Calculated properties

crystal, symmetry, system, theory, result
cubic yttrium oxide, #206, "Sb at the Y position, at the 8a Wyckoff position with 6 O nearest neighbours, average distance 2.28 Å", r2SCAN, antimony Bader net charge at a total defect charge of +2 3.02 e; antimony Bader net charge at a total defect charge of 0 1.92 e; antimony Bader net charge at a total defect charge of -2 0.69 e
α-arsenic triselenide, -, "Sb at the As position, 4e site, 3-fold Se coordination, ⟨d⟩ = 2.43 Å", r2SCAN+rVV10, antimony Bader net charge at a total defect charge of 0 0.94 e